DFT results

Zn2Pd3PtSi4 (space group C2) was studied in r²SCAN, where its average distance from Pt to its 9 nearest neighbors equals 2.605 Å and its average distance from Pd to its 9 nearest neighbors equals 2.613 Å.